formula & symmetry & case & functional & remark & result \\
\hline
unsupported 8-cation-layer (101) slab cleaved from ferroelectric o-Hf0.5Zr0.5O2 (Pca21) & - & [001] polar axis, alternating Hf/Zr cation planes, F⁻ adsorption on the positive face and F-for-O substitution on the negative face, 1 of each per 74 Å² (1×2) cell & r2SCAN on r2SCAN+rVV10 geometries & not checked against measurements & polymorph energy of the bulk from which the slab was cut, measured from the monoclinic (P21/c) bulk 54.6 meV per cation; vacuum-level shift on going from the negatively to the positively polarised face -0.55 eV \\
interstitial F in amorphous Ga-Zn oxide (Ga:Zn = 1:2) & - & at a site where it rests at charge -1 as a fluoride ion, with F bonded to Zn at 2.03 Å, Zn at 2.16 Å, Fermi level at the conduction band minimum, against ½F2 & DFT-r2SCAN & a learned potential made the glass; not checked against measurements; one site in one model & formation energy at charge -1 -3.15 eV \\
disordered RuO2 layer on Ru(0001), with 3.8 OH per nm² (a model of ruthenium's native oxide) versus amorphous SiO2 with 4.1 OH per nm² & - & initial uptake of HfCl4 after the inhibitor bis(dimethylamino)dimethylsilane (100 Pa; a full layer wherever it stays), gas-phase precursor at a pressure of 10 Pa & transition-state theory on optB88-vdW//r2SCAN+rVV10 (no better than guessing on published processes) & r2SCAN+rVV10 missed its lab check on sticking probabilities; first steps on ideal surfaces, not a film's selectivity; one patch of a glass that a learned potential made; the limits are for a further step that takes 1 s or no time; the slab has a lower form; this approach missed its lab check on selectivity; uptake on SiO2 is rough; uptake on oxidised Ru is rough & lower-bound log₁₀ uptake-rate ratio, oxidised Ru/SiO2, at 250 °C -3.5; lower-bound log₁₀ uptake-rate ratio, oxidised Ru/SiO2, at 350 °C -5.3; upper estimate of the log10 relative uptake rate, surface-oxidized Ru versus SiO2, at 250 °C 0.4; upper estimate of the log10 relative uptake rate, surface-oxidized Ru versus SiO2, at 350 °C 0.9 \\
amorphous SiO2 surface with an OH density of 4.1 nm⁻² & - & reaction O-H* + Hf(NMe2)4 → O-Hf(NMe2)3* + HNMe2 (Hf(NMe2)4 = tetrakis(dimethylamido)hafnium) at a full inhibitor layer of trimethoxy(phenyl)silane (bound by SiPh(OMe)3 + H* → SiC8H11O2* + CH4O; 2.1 per nm²), surface cell area 1.45 nm² & optB88-vdW//r2SCAN+rVV10 & not checked against measurements; one patch of a glass that a learned potential made; the slab has a lower form & reaction energy from the separated reactants to the adsorbed products -1.49 eV; overall reaction energy, separated reactants to separated products -1.33 eV \\
gas-phase dissociative electron attachment e⁻ + SiMe2F → SiMeF⁻ + CH3 & - & - & ωB97M-V//ωB97X-D3(BJ) & not checked against measurements & thermodynamic threshold energy at 0 K 1.95 eV \\
gaseous Mo(EtCp)H2 & - & name: (ethylcyclopentadienyl)dihydridomolybdenum & ωB97M-V//ωB97X-D3(BJ) & - & E_el(doublet) − E_el(quartet) 0.19 eV \\
MeOH adsorbed on fluorinated rutile SnO2(110), with 4.7 terminal F and 4.7 bridging F per nm² & - & undissociated, 0.78 molecules/nm² & r2SCAN+rVV10 & - & shortest O_ads–Sn_surf bond distance 2.25 Å; shortest H···F hydrogen-bond distance (adsorbate O-H donor) 1.75 Å; maximum change in C–O bond length upon adsorption 0.029 Å; maximum change in O–H bond length upon adsorption 0.022 Å; maximum change in C–H bond length upon adsorption -0.007 Å \\
GaInO4Zn & P2/m & vanadium incorporated on the Ga sublattice, cation-ordered structure, total magnetic moment 0 μB for q = +2 and 1 μB for q = +1 & HISS & such values missed their lab check & vertical emission energy for radiative electron capture at charge state +2 1.11 eV; vertical excitation energy from the defect level to the CBM, initial charge state +1 3.72 eV; vertical photoluminescence energy for hole capture at charge +1 0.32 eV; vertical absorption energy for exciting a valence band electron to the defect at charge +2 2.93 eV \\
P42/nmc HfO2 containing 6.25 cation% Al, 3.12 cation% Si and compensating vacancies on 1.56% of O sites & - & relaxed lattice parameters and positions (zero stress), one Hf29Al2SiO63 SQS, no configurational averaging & DFT-PBEsol & not checked against measurements; the tetragonal cell is distorted, and is tetragonal only on average & shortest lattice parameter of the pseudocubic cell 5.023 Å; intermediate pseudocubic lattice constant 5.046 Å; largest of the three pseudocubic cell lengths 5.171 Å \\
reaction Al(hfac)(CH3)* → Al(hfac)* + CH3* on Ru(0001) & - & hfac: hexafluoroacetylacetonate & harmonic transition-state theory on optB88-vdW//rev-vdW-DF2 & the same calculation in rev-vdW-DF2 missed its lab check on barriers & base-10 logarithm of the forward reaction rate constant in s⁻¹ at 200 °C 2.0; base-10 logarithm of the forward reaction rate constant in s⁻¹ at 300 °C 3.7; base-10 logarithm of the forward reaction rate constant in s⁻¹ at 400 °C 4.9; log10 of the site-normalized backward rate constant in s⁻¹ at unit coverages, 300 °C 6.8 \\
surface reaction MoNI(ads) + H(ads) → MoN(ads) + HI(ads) on Mo/N-terminated β-Mo2N(001) & - & - & harmonic transition-state theory on RPBE//rev-vdW-DF2 & only an estimate, as no saddle converged & log10 of the forward reaction rate per site in s⁻¹ at unit coverages and 200 °C -16.6; log10 of the forward reaction rate per site in s⁻¹ at unit coverages and 300 °C -11.4; log10 of the forward reaction rate per site in s⁻¹ at unit coverages and 400 °C -7.8; log10 of the site-normalized backward rate constant in s⁻¹ at unit coverages, 300 °C 11.2 \\
gaseous VCl2(NMe2) & - & name: dichloro(dimethylamido)vanadium & ωB97M-V//ωB97X-D3(BJ) & not checked against measurements; spin-contaminated & adiabatic ionization potential 8.09 eV \\
amorphous Si3N4 with 4.3×10¹⁴ cm⁻² NH2 and 4.3×10¹⁴ cm⁻² NH & - & reaction [C2H3O2]* + Hf(NEtMe)4 → NEtMe* + [C2H3O2]Hf(NEtMe)3 (Hf(NEtMe)4 = tetrakis(ethylmethylamido)hafnium) at a full inhibitor layer of acetic acid (bound by AcOH + NH2* → C2H3O2* + NH3; 4.3 per nm²), less one molecule per cell,, supercell area 1.16 nm², p_gas = 10 Pa & transition-state theory on r2SCAN+rVV10 & not checked against measurements; crowded by its periodic images; from a constrained structure, not a true saddle; its edge-sharing tetrahedra may be unusually reactive; one patch of a glass that a learned potential made; the slab has a lower form; with estimated vibrations & log10 of the net turnover frequency in s⁻¹ at 150 °C, neglecting competing reactions -17.5; log10 of the net turnover frequency in s⁻¹ at 250 °C, neglecting competing reactions -15.2; log10 of the net turnover frequency in s⁻¹ at 350 °C, neglecting competing reactions -13.6 \\
CH3C(a) → CH3(a) + C(a), NiAl(110), Al/Ni termination & - & - & r2SCAN+rVV10//rev-vdW-DF2 & the same calculation in rev-vdW-DF2 missed its lab check & forward activation barrier from the adsorbed reactant 1.40 eV \\
perovskite BaTiO3 with 1 Hf for Ti in 8 formula units & - & stress-free, space group R3m, pseudocubic axes a ≤ b ≤ c & PBEsol on r2SCAN+rVV10 geometries & not checked against measurements & average barium Born charge along a 2.79 e; average Born effective charge of Ba along the b axis 2.79 e; mean barium Born dynamical charge along c 2.79 e; average titanium Born charge along a 6.02 e; average Born effective charge of Ti along the b axis 6.02 e; mean titanium Born dynamical charge along c 6.02 e \\
the (-201) twin boundary in monoclinic HfO2 & - & - & DFT-r2SCAN & - & minimum Hf-Hf distance 3.16 Å; smallest Hf-O interatomic separation 2.01 Å; minimum O-O distance 2.45 Å \\